r2SCAN meta-GGA run on CaGdNi2Zn (space group Imm2) finished: Drude plasma energy ħΩ_p = 2.54 eV, Fermi-surface rms average of vF = 3.41 ×10⁵ m/s, λ × ρ0 = 29.1 ×10⁻¹⁶ Ω m², lowest free-carrier plasma energy = 1.64 eV, ωp,max = 3.65 eV, resistivity–mean free path product along the best axis = 15.8 ×10⁻¹⁶ Ω m²
r2SCAN meta-GGA run on La6Mg23Te (space group Fm-3m) finished: Drude plasma energy ħΩ_p = 1.83 eV, Fermi-surface rms average of vF = 2.31 ×10⁵ m/s, λ × ρ0 = 37.7 ×10⁻¹⁶ Ω m²
r2SCAN meta-GGA run on AlFe2Zr (space group Fm-3m) finished: Drude plasma energy ħΩ_p = 3.01 eV, Fermi-surface rms average of vF = 2.26 ×10⁵ m/s, λ × ρ0 = 13.1 ×10⁻¹⁶ Ω m²
r2SCAN meta-GGA run on SrMg5Ge3 (space group Cmcm) finished: Drude plasma energy ħΩ_p = 0.58 eV, Fermi-surface rms average of vF = 2.87 ×10⁵ m/s, λ × ρ0 = 451 ×10⁻¹⁶ Ω m², lowest free-carrier plasma energy = 0.42 eV, ωp,max = 0.71 eV, resistivity–mean free path product along the best axis = 309 ×10⁻¹⁶ Ω m²
r2SCAN meta-GGA run on NbSnZr2 (space group P4/mmm) finished: Drude plasma energy ħΩ_p = 4.02 eV, Fermi-surface rms average of vF = 4.29 ×10⁵ m/s, λ × ρ0 = 13.8 ×10⁻¹⁶ Ω m², lowest free-carrier plasma energy = 3.92 eV, ωp,max = 4.23 eV, resistivity–mean free path product along the best axis = 12.0 ×10⁻¹⁶ Ω m²
r2SCAN meta-GGA run on MoNbW4 (space group C2/m) finished: Drude plasma energy ħΩ_p = 6.83 eV, Fermi-surface rms average of vF = 8.75 ×10⁵ m/s, λ × ρ0 = 9.61 ×10⁻¹⁶ Ω m², lowest free-carrier plasma energy = 6.64 eV, ωp,max = 6.93 eV, resistivity–mean free path product along the best axis = 9.34 ×10⁻¹⁶ Ω m²
r2SCAN meta-GGA run on Co3Cr (space group Pmmn) finished: Drude plasma energy ħΩ_p = 4.14 eV, Fermi-surface rms average of vF = 3.18 ×10⁵ m/s, λ × ρ0 = 10.3 ×10⁻¹⁶ Ω m², lowest free-carrier plasma energy = 3.60 eV, ωp,max = 4.60 eV, resistivity–mean free path product along the best axis = 8.94 ×10⁻¹⁶ Ω m²
r2SCAN meta-GGA run on Ca2Ge3MnPt4 (space group P-4m2) finished: Drude plasma energy ħΩ_p = 3.26 eV, Fermi-surface rms average of vF = 3.78 ×10⁵ m/s, λ × ρ0 = 18.6 ×10⁻¹⁶ Ω m², lowest free-carrier plasma energy = 2.13 eV, ωp,max = 3.70 eV, resistivity–mean free path product along the best axis = 14.6 ×10⁻¹⁶ Ω m²
r2SCAN meta-GGA run on AlIr4MgSc2 (space group P4/mmm) finished: Drude plasma energy ħΩ_p = 5.46 eV, Fermi-surface rms average of vF = 7.33 ×10⁵ m/s, λ × ρ0 = 13.0 ×10⁻¹⁶ Ω m², lowest free-carrier plasma energy = 5.42 eV, ωp,max = 5.54 eV, resistivity–mean free path product along the best axis = 12.5 ×10⁻¹⁶ Ω m²
r2SCAN+U run on SrMn2O6 (space group P-31m) finished: Drude plasma energy ħΩ_p = 1.04 eV, Fermi-surface rms average of vF = 1.14 ×10⁵ m/s, λ × ρ0 = 54.2 ×10⁻¹⁶ Ω m², lowest free-carrier plasma energy = 0.98 eV, ωp,max = 1.08 eV, resistivity–mean free path product along the best axis = 51.4 ×10⁻¹⁶ Ω m²
r2SCAN meta-GGA run on Sc2GeTe (space group R3m) finished: Drude plasma energy ħΩ_p = 1.86 eV, Fermi-surface rms average of vF = 4.55 ×10⁵ m/s, λ × ρ0 = 69.0 ×10⁻¹⁶ Ω m², lowest free-carrier plasma energy = 1.60 eV, ωp,max = 2.31 eV, resistivity–mean free path product along the best axis = 53.0 ×10⁻¹⁶ Ω m²
r2SCAN meta-GGA run on Gd2CBr (space group P63/mmc) finished: Drude plasma energy ħΩ_p = 2.24 eV, Fermi-surface rms average of vF = 4.04 ×10⁵ m/s, λ × ρ0 = 42.7 ×10⁻¹⁶ Ω m², lowest free-carrier plasma energy = 1.03 eV, ωp,max = 2.65 eV, resistivity–mean free path product along the best axis = 31.5 ×10⁻¹⁶ Ω m²
r2SCAN meta-GGA run on C2CuGaTi4 (space group P-6m2) finished: Drude plasma energy ħΩ_p = 3.42 eV, Fermi-surface rms average of vF = 3.40 ×10⁵ m/s, λ × ρ0 = 15.8 ×10⁻¹⁶ Ω m², lowest free-carrier plasma energy = 2.10 eV, ωp,max = 3.91 eV, resistivity–mean free path product along the best axis = 12.5 ×10⁻¹⁶ Ω m²
r2SCAN meta-GGA run on Ge8NiY4 (space group Pmm2) finished: Drude plasma energy ħΩ_p = 4.21 eV, Fermi-surface rms average of vF = 6.68 ×10⁵ m/s, λ × ρ0 = 20.1 ×10⁻¹⁶ Ω m², lowest free-carrier plasma energy = 1.87 eV, ωp,max = 5.31 eV, resistivity–mean free path product along the best axis = 13.5 ×10⁻¹⁶ Ω m²
r2SCAN meta-GGA run on Al2MgPd2Sc (space group P-3m1) finished: Drude plasma energy ħΩ_p = 5.82 eV, Fermi-surface rms average of vF = 6.81 ×10⁵ m/s, λ × ρ0 = 10.3 ×10⁻¹⁶ Ω m², lowest free-carrier plasma energy = 5.78 eV, ωp,max = 5.84 eV, resistivity–mean free path product along the best axis = 10.2 ×10⁻¹⁶ Ω m²
r2SCAN meta-GGA run on Co3Ni4W (space group I4/mmm) finished: Drude plasma energy ħΩ_p = 3.65 eV, Fermi-surface rms average of vF = 2.83 ×10⁵ m/s, λ × ρ0 = 12.4 ×10⁻¹⁶ Ω m², lowest free-carrier plasma energy = 2.39 eV, ωp,max = 4.13 eV, resistivity–mean free path product along the best axis = 9.75 ×10⁻¹⁶ Ω m²
r2SCAN+U+rVV10 run on Cl6K2LiMn (space group P-3m1) finished: Drude plasma energy ħΩ_p = 1.00 eV, Fermi-surface rms average of vF = 2.00 ×10⁵ m/s, λ × ρ0 = 99.9 ×10⁻¹⁶ Ω m², lowest free-carrier plasma energy = 0.11 eV, ωp,max = 1.23 eV, resistivity–mean free path product along the best axis = 66.9 ×10⁻¹⁶ Ω m²
r2SCAN meta-GGA run on Sc2NiGa (space group Fm-3m) finished: Drude plasma energy ħΩ_p = 3.03 eV, Fermi-surface rms average of vF = 3.07 ×10⁵ m/s, λ × ρ0 = 18.4 ×10⁻¹⁶ Ω m²
r2SCAN meta-GGA run on AsCoCr (space group P-62m) finished: Drude plasma energy ħΩ_p = 2.47 eV, Fermi-surface rms average of vF = 2.70 ×10⁵ m/s, λ × ρ0 = 27.3 ×10⁻¹⁶ Ω m², lowest free-carrier plasma energy = 2.16 eV, ωp,max = 3.00 eV, resistivity–mean free path product along the best axis = 14.7 ×10⁻¹⁶ Ω m²
r2SCAN meta-GGA run on As2CaCePt2 (space group P-3m1) finished: Drude plasma energy ħΩ_p = 3.11 eV, Fermi-surface rms average of vF = 3.13 ×10⁵ m/s, λ × ρ0 = 24.8 ×10⁻¹⁶ Ω m², lowest free-carrier plasma energy = 0.94 eV, ωp,max = 3.76 eV, resistivity–mean free path product along the best axis = 18.4 ×10⁻¹⁶ Ω m²
r2SCAN meta-GGA run on In3LaZn (space group I4mm) finished: Drude plasma energy ħΩ_p = 3.41 eV, Fermi-surface rms average of vF = 7.37 ×10⁵ m/s, λ × ρ0 = 33.1 ×10⁻¹⁶ Ω m², lowest free-carrier plasma energy = 2.20 eV, ωp,max = 3.87 eV, resistivity–mean free path product along the best axis = 26.8 ×10⁻¹⁶ Ω m²
r2SCAN meta-GGA run on BiMg14Si (space group Amm2) finished: Drude plasma energy ħΩ_p = 5.19 eV, Fermi-surface rms average of vF = 7.97 ×10⁵ m/s, λ × ρ0 = 15.5 ×10⁻¹⁶ Ω m², lowest free-carrier plasma energy = 4.99 eV, ωp,max = 5.34 eV, resistivity–mean free path product along the best axis = 14.6 ×10⁻¹⁶ Ω m²
r2SCAN+rVV10 run on Te4Y3 (space group I4/mmm) finished: Drude plasma energy ħΩ_p = 3.30 eV, Fermi-surface rms average of vF = 6.87 ×10⁵ m/s, λ × ρ0 = 31.3 ×10⁻¹⁶ Ω m², lowest free-carrier plasma energy = 2.93 eV, ωp,max = 3.48 eV, resistivity–mean free path product along the best axis = 29.2 ×10⁻¹⁶ Ω m²
r2SCAN meta-GGA run on Ni3RuY2 (space group R-3m) finished: Drude plasma energy ħΩ_p = 3.38 eV, Fermi-surface rms average of vF = 3.13 ×10⁵ m/s, λ × ρ0 = 14.3 ×10⁻¹⁶ Ω m², lowest free-carrier plasma energy = 3.26 eV, ωp,max = 3.61 eV, resistivity–mean free path product along the best axis = 11.7 ×10⁻¹⁶ Ω m²